RPBE//rev-vdW-DF2 predicts that the dissociation of adsorbed Rh(CH2CHCH2)3 into adsorbed Rh(CH2CHCH2)2(CH2CHCH) and H on O-precovered Rh(211) (7.9 O atoms per nm²) (1.78 nm² surface supercell) (remark: it binds differently on the clean surface) has a change in apparent activation energy relative to the clean surface, both measured from the gas phase of 2.37 eV. r²SCAN gives H interstitial in amorphous In-Ga-Sn-O (In:Ga:Sn = 1:1:1) (Sn–H–Ga bridge in charge state -1, Sn–H 1.84 Å, H–Ga 1.93 Å, min. H···O separation 2.38 Å) (remark: a learned potential made the glass; this method's wavenumbers just missed their lab check) a top harmonic frequency among the H vibrations of 1506 cm-1 and a net charge on H by Bader partitioning of -0.44 e. r²SCAN predicts that Bi segregated at the Σ9 (114)[1-10] symmetric tilt grain boundary in bcc Mo (one solute per 0.84 nm² of GB, occupying the Mo site that is most compressed) (remark: this method missed its lab check) has an impurity segregation energy with respect to the substitutional position in bulk Mo (negative = attractive) of -0.70 eV. HSE predicts that Al on C's site next to N on C's site in C [Fd-3m] (charge -1, spin 1/2, about Cs symmetry, nucleus: N with 2 C at 1.41 Å and 1 Al at 1.71 Å, part of the defect, 1.99 Å from the atom with the most spin) has a ¹⁴N isotropic hyperfine coupling constant of 114 MHz, a ¹⁴N dipolar HFCC A_dip (A∥ = A_iso + 2A_dip) of 11.4 MHz, a ¹⁴N nuclear quadrupole coupling constant of 4.55 MHz, a quadrupole asymmetry parameter of 0.84, a ∫(ρ↑ − ρ↓) dV over the atom's Voronoi cell of 0.210 electrons and a s-orbital spin population in the atom's PAW sphere of 0.037 electrons. transition-state theory with Eckart tunneling on r2SCAN-D4//ωB97X-D3(BJ) predicts that WBr5 + (CH3)3CNH2 → W((CH3)3CNH)Br4 + HBr (protonolysis, gas phase) (remark: the same calculation in ωB97M-V missed its lab check on rates; strong spin-orbit coupling is left out) has a log10 of the high-pressure-limit rate constant (cm³ molecule⁻¹ s⁻¹) at 100 °C of -18.6, a log10 of the high-pressure-limit rate constant (cm³ molecule⁻¹ s⁻¹) at 200 °C of -18.0, a log10 of the high-pressure-limit rate constant (cm³ molecule⁻¹ s⁻¹) at 300 °C of -17.6 and a log10 of the high-pressure-limit rate constant (cm³ molecule⁻¹ s⁻¹) at 400 °C of -17.3. rev-vdW-DF2 on r2SCAN+rVV10 geometries predicts that the reaction La-O + CH3OH → La-OCH3 + H-O of one molecule with one La-O bond in a-LaAlO3 (attack at La in 6-fold O coordination, breaking a typical 2.68 Å bond to O, which has 1 Al and 3 La nearest neighbors and bond angles of 92°, 100° and 141° with that bond) (remark: the same calculation in r2SCAN+rVV10 missed its lab check on reaction energies; a learned potential made the glass; other bonds change too; the search is unsure in glasses with a metal; the attacked bond doesn't fully break) has a ΔrE relative to the infinitely separated molecule and glass, negative if exoergic of 1.73 eV. HSE predicts that S on O's site next to Sn on Si's site in α-quartz SiO2 [P3221] (charge -1, spin 1/2, about C1 symmetry, nucleus: O with 2 Si at 1.60 to 1.62 Å, 4.34 Å from the atom with the most spin) has an isotropic part of the ¹⁷O hyperfine tensor of -5.39 MHz, an anisotropic part b of the ¹⁷O hyperfine interaction (A∥ = a_iso + 2b) of -1.25 MHz, a CQ(¹⁷O) of -4.53 MHz, a quadrupole asymmetry parameter of 0.60, a ∫(ρ↑ − ρ↓) dV over the atom's Voronoi cell of 0.007 electrons and a s-orbital spin population in the atom's PAW sphere of 0.001 electrons. rev-vdW-DF2 predicts that Al(C2H5)3 adsorbed on Al-terminated Al3Ti(110) precovered with 10.0 Cl per nm² (1.4 nm² surface supercell) (remark: the surface itself rearranges; the layer has a lower arrangement that the search missed; may include a further rebuilding of the surface) has an adsorbate net charge from Bader charge analysis of 0.02 e, an adsorption-induced work function change of 0.18 eV and a highest adsorbate normal-mode frequency (harmonic approximation) of 2986 cm-1. HISS predicts that Au on Si's site near the interface of pseudomorphic Si0.75Ge0.25 on Si(001) (Si side of interface 1, 2.0 Å in, site bound to 4 Si) (remark: one site in one model) has an effective correlation energy U for defect charge q = +1 of 0.42 eV, an effective correlation energy U for defect charge q = 0 of 0.42 eV and an effective correlation energy U for defect charge q = -1 of 0.57 eV. transition-state theory on RPBE with r2SCAN+rVV10's prefactor predicts that an isolated Co adatom at the A-type step (square microfacet) of Re(0001) (remark: the same calculation in r2SCAN+rVV10 missed its lab check on barriers; functionals disagree on its spin; the prefactor is assumed, and may be tenfold off) has an exchange rate per path for step descent at 25 °C of 0.20 s⁻¹, an exchange rate per path for step descent at 100 °C of 88 s⁻¹, an exchange rate per path for step descent at 250 °C of 93000 s⁻¹ and an exchange rate per path for step descent at 400 °C of 4.4e+06 s⁻¹. r2SCAN with a full core hole predicts that an O atom (neighbours Ga at 1.85 Å (which has 4 O), Ga at 1.89 Å (5 O), Ga at 1.92 Å (5 O)) in amorphous Ga2O3 (melt-quench model no. 6, without defects, 1 eV smearing, energy calibration from the experimental ZnO peak position) (remark: such values missed their lab check; a learned potential made the glass) has an O K-edge absorption threshold (taken at a cross-section of 0.25 Mb) of 532.69 eV, an O K-edge absorption centroid position in the 528–548 eV window of 539.19 eV, a position of the 1st of 4 absorption peaks at the O K edge of 534.0 eV, an E_peak (O K-edge XAS, 2nd of 4 peaks) of 537.2 eV, an E_peak (O K-edge absorption, peak 3 of 4) of 540.1 eV and an energy of the 4th of 4 peaks in the oxygen K-edge X-ray absorption spectrum of 546.0 eV. r²SCAN gives the metal atom (of those within 4 Å) whose 1s level changes most at an O vacancy (charge +2) in amorphous In-Ga-Zn oxide (In:Ga:Zn = 2:1:2) (remark: such values missed their lab check; a learned potential made the glass; some sites include a lasting rearrangement of the glass) a site-averaged magnitude of the ⁷¹Ga NMR quadrupolar coupling C_Q (4 such Ga sites) of 22.7 MHz, a lowest gallium-71 quadrupolar coupling magnitude C_Q across 4 sites where the atom is gallium of 18.1 MHz, an absolute ⁷¹Ga C_Q (highest of 4 sites where that metal is Ga) of 34.9 MHz and a 1σ scatter in the magnitude of C_Q(⁷¹Ga) over 4 sites occupied by Ga of 8.1 MHz. HSE06-D3(BJ)//r2SCAN+rVV10 with a CCSD(T) cluster correction gives the etch step (*Si)2(*SiH)Si• + CHF3(g) → (*Si)2(*SiH)SiF + CHF2(g) (the dangling bond taking F from CHF3) on H-terminated Si(100)-(2×1) (one H per dimer atom) (1.18 nm² supercell) (remark: this method missed its lab check on barriers; semilocal DFT tends to lower or remove radicals' barriers) an E_act (adsorbed reactants → TS) of 1.68 eV, a TS energy relative to isolated reactants of 1.53 eV, an Ea,rev (from adsorbed products) of 2.00 eV and a max(E_later − E_earlier) over all pairs of states on the reaction pathway, desorption included of 1.68 eV. rev-vdW-DF2 on r2SCAN+rVV10 geometries gives one Zr atom on free-standing monolayer InSe with one Se vacancy in the upper face (remark: not checked against measurements; leaving the opening costs more) an out-of-plane migration barrier through the layer, starting at the deepest site of 1.58 eV. scalar-relativistic MP2 predicts that an isolated La⁰–Pb⁰ atom pair (lowest electronic state found, classical scattering, repulsive part of the potential, vs. center-of-mass energy) (remark: not checked against measurements; less sure, as one determinant describes the pair poorly) has a cross section for momentum transfer at an energy of 100 eV of 6.50 Å², a cross section for momentum transfer at an energy of 300 eV of 4.13 Å², a cross section for momentum transfer at an energy of 1000 eV of 2.38 Å² and a cross section for momentum transfer at an energy of 3000 eV of 1.33 Å². r²SCAN predicts that N_Ge at a Lomer edge dislocation in germanium [No. 227] (Burgers vector 1/2⟨110⟩, line along ⟨110⟩, glide plane (001), core structure: 5/7 ring, one defect per 16.1 Å of line) (remark: the crystal between the cell's cores is strongly sheared) has a nearest-neighbor distance of N in bulk, q = +1 of 2.13 Å and a Löwdin partial charge of N in the bulk for the +1 charge state of -0.63 e. r²SCAN gives an In atom (with a share of the trapped electrons; neighbours O at 2.13, 2.19, 2.21 and 2.24 Å; nearest metal In at 2.80 Å; 3.03 Å from the defect) at interstitial H (charge -1; as a hydroxyl; nearest metals Zn at 2.3 Å, In at 2.4 Å, In at 2.5 Å, In at 3.0 Å and In at 3.2 Å) in In-Ga-Zn oxide (amorphous, 3:1:1 metal atomic ratio) (remark: such values missed their lab check, which had only other elements; a learned potential made the glass; it may ionize in a larger cell; metals trap two of the electrons, and in HSE06 such forms are almost never as stable as charge +1) a ¹¹⁵In NQCC (C_Q) of 278 MHz and a η (EFG) of 0.26. GGA-PBEsol gives randomly placed Hf atoms on Sc sites in Al3Sc [Pm-3m] (2.9 per 100 lattice sites, or 12% of the Sc sites) a crystallographic density Dx of 3.48 g/cm³ and a volume change relative to the perfect crystal with the same number of lattice sites (uncertainty at least 0.5 percentage points) of -0.5 %. r²SCAN predicts that dissolved Ag in MoP [P-6m2] (rich limits set by the pure elements or spontaneous vacancies, ignoring other compounds) (remark: this method missed its lab check) has an equilibrium Ea for P-vacancy-assisted diffusion from the ground-state site, Mo-rich of 3.55 eV and an equilibrium activation energy for diffusion by the P vacancy mechanism, relative to its most stable site (P-rich limit) of 7.21 eV. r²SCAN predicts that an In atom (bonded to 6 O; 3.54 Å from the defect) at interstitial H (charge -1; as a hydroxyl; nearest metals Ga at 2.3 Å, Ga at 2.5 Å, In at 2.6 Å, In at 3.1 Å and In at 3.2 Å) in In-Ga-Zn oxide (amorphous, 3:2:1 metal atomic ratio) (remark: such values missed their lab check, which had only other elements; a learned potential made the glass; metals trap two of the electrons, and in HSE06 such forms are almost never as stable as charge +1; includes a lasting rearrangement of the glass) has a ¹¹⁵In NQCC (C_Q) of -193 MHz and a η (EFG) of 0.27. r²SCAN gives B on C's site next to a vacancy of Si in 4H-SiC [P63mc] (on the hexagonal site of Si and the quasi-cubic site of C, net spin 1 μB at charge 0 and 2 μB at charge -1, in a metastable form at charge 0) (remark: the same atoms are lower as another defect; may be a broken-symmetry spin state; this method missed its lab check) a (0/−1) level relative to the valence band maximum of 0.70 eV and a (0/−1) level's depth below the conduction band minimum of 1.90 eV. binary-encounter-Bethe (BEB) theory on G0W0 levels//ωB97X-D3(BJ) predicts that gaseous SiFI (name: fluoroiodosilylene) (remark: this method missed its lab check) has a total electron ionization (EI) cross-section maximum of 9.67 Å². DD-r2SCAN gives the (N_O + V_Zn) complex in zinc oxide (net spin moment: 1 μB for charge 0, 2 μB for charge -1, metastable defect configuration for charge 0) (remark: one charge is never the lowest (negative U); may be a broken-symmetry spin state; the carrier's state changes on the way, so the curve is extrapolated; the carrier changes its orbital on the way; such barriers missed their lab check, and real ones can be far lower) a Marcus electron-capture barrier, q = 0 of 0.44 eV. HSE predicts that interstitial H near the interface of Al2O3 on In-terminated InP(001) (4.4 Å into the amorphous Al2O3 from interface 1, the upper cation-terminated (001) face of InP against Al2O3, bonded to 1 O at charge +1, bonded to 2 Al at charge -1) (remark: one site in one model; this method missed its lab check) has an isotropic HFCC (1H) of the atom with the largest spin population, charge state 0 of 1438.6 MHz. DD-RSH-CAM predicts that F_O in α-niobium dioxide [No. 88] (Wyckoff position 16f, coordinated by 3 Nb at 2.08 Å on average) (remark: a lower state may be missing; a further charge may be stable; this method missed its lab check) has a highest stable charge q of 1 e and a q_min (lowest stable charge state) of 0.00 e. HSE06-D3(BJ)//r2SCAN+rVV10 gives the etch step *GaF + *NH + HCl(g) → *GaF-Cl + *NH-H (HCl splitting its H-Cl bond over GaF and NH) on (10-10) face of GaN with one F adsorbed on each topmost Ga site and one H on each topmost N site (0.99 nm² supercell) (remark: not checked against measurements) a reactant adsorption energy (negative if bound) of -0.48 eV and a reaction energy from separated reactants to product of 0.95 eV. r2SCAN on HSE06 geometries gives the (Ge_Zr + Ge_Zr) complex in baddeleyite (zirconium dioxide) (charge state -1, total spin 1/2, approximate point group C1) (remark: this charge is never the stable one) a total spin population on the Ge atoms of 0.47 electrons, a total spin population on the O atoms of 0.48 electrons and a total spin population on the Zr atoms of 0.04 electrons. DD-PBE0 on HSE06 geometries gives the (Al_Zr + Ta_Hf) complex in ordered Hf0.5Zr0.5O2 [No. 7] (polar orthorhombic phase, Hf and Zr in alternate (001) planes, charge -1, spin 1/2, about C1 symmetry, nucleus: Ta with 7 O at 2.01 to 2.29 Å, part of the defect and with the most spin) (remark: transition-metal guests' couplings missed their lab check; much of the isotropic part may be the PAW potential's error; the PAW potential made test molecules' isotropic parts too large; the orbital term is left out, and may be large; the isotropic part lacks core polarization) an isotropic hyperfine coupling constant of ¹⁸¹Ta of -533 MHz. transition-state theory on HSE06-D3(BJ)//r2SCAN+rVV10 with a ωB97M-V cluster correction predicts that the etch step (*Ge)2(*GeH)Si(OH) + HBr(g) → (*Ge)(*GeH)SiBr(OH) + *GeH (HBr breaking the Si-Ge back bond) on Si0.5Ge0.5(100) with each Si–Ge dimer capped by OH at Si and H at Ge, alternating sides along the row (Si site with initial bond lengths Si-O 1.66 Å and Si-Ge 2.39, 2.39, 2.46 Å, breaking the 2.39 Å bond, 1.22 nm² cell) (remark: r2SCAN+rVV10 missed its lab check on barriers; one random arrangement of the alloy; this method's largest rise lies between other states) has a log₁₀ of the barrier-crossing rate (s⁻¹ per free site) from the gas phase at 25 °C and 1 Torr of -4.5, a log₁₀ of the barrier-crossing rate (s⁻¹ per free site) from the gas phase at 250 °C and 1 Torr of -1.7, a log₁₀ of the barrier-crossing rate (s⁻¹ per free site) from the gas phase at 600 °C and 1 Torr of -0.1, a log10 of the rate constant in s⁻¹ for reaction from the adsorbed state at 25 °C of -1.4, a log10 of the rate constant in s⁻¹ for reaction from the adsorbed state at 250 °C of 4.6 and a log10 of the rate constant in s⁻¹ for reaction from the adsorbed state at 600 °C of 7.8. PBEsol + transition-state theory with r2SCAN vibrations predicts that Al3Hf [No. 139] (TiAl3-type (D0_22), 0.2 at.% Al-rich) (remark: the same calculation in r2SCAN missed its lab check on diffusion in compounds; a lower path may exist) has an activation energy for net-transport (non-tracer) diffusion of whole formula units in the basal plane at 300 °C of 3.23 eV, a log10 of the mass-transport (not tracer) diffusion coefficient of whole formula units in cm²/s at 100 °C in the basal plane of -45.7, a log10 of the mass-transport (not tracer) diffusion coefficient of whole formula units in cm²/s at 300 °C in the basal plane of -30.6 and a log10 of the mass-transport (not tracer) diffusion coefficient of whole formula units in cm²/s at 400 °C in the basal plane of -26.4. rev-vdW-DF2 predicts that an ordered monolayer of the thiol C6H6S (R-SH → RS* + H*, R = phenyl, H* on a surface anion) on bare rutile TiO2(110) (coverage 3.49 molecules nm⁻², 2 per surface cell) (remark: not checked against measurements; sensitive to the slab's thickness; protons moved, so the layer isn't quite the equation's product) has a monolayer formation energy per molecule from the uncoated substrate and the vapor (negative values favorable) of -1.05 eV and an area-normalised energy of reaction between the uncoated substrate and the vapour (negative when exothermic) of -3.6 eV/nm². r²SCAN gives the (Y_Al + V_N) complex in aluminum nitride (defect charge of +1) (remark: such values missed their lab check, which had only other elements) an initial-state contribution to the Al 2p XPS binding-energy shift from the pristine crystal, averaged over 2 atoms 2.4 Å from the defect centre of 0.97 eV, an initial-state Al 2p core-level shift ΔEB with respect to the perfect crystal for the atom at 2.5 Å from the defect centre of 1.04 eV and an initial-state contribution to the Al 2p XPS binding-energy shift from the pristine crystal, averaged over 2 atoms 3.3 Å from the defect centre of 0.42 eV.